Calculated properties

## (010) Ag₂TlAsS₄ surface in I222, 16.9 Å thick film
DFT (PBEsol) results
remark: doubtful: the cells may differ in a second way, such as a distortion that only some of them made, so their differences needn't come from the stated change
electron affinity χ: 4.54 eV

## CrSnO4 in I-4m2, (100) surface, 3.8 Å film
HISS results
remark: doubtful: this k-mesh is coarse for a metal
electron affinity χ: 5.48 eV

## (110) K₂SCl₆ surface in C2/m, 11.1 Å thick film
PBEsol+D3 results
electron affinity χ: 4.25 eV

## (010) In₂Ga₂STe₅ surface in Cm, 8.3 Å thick film
hybrid DFT (HSE06) results
electron affinity χ: 3.79 eV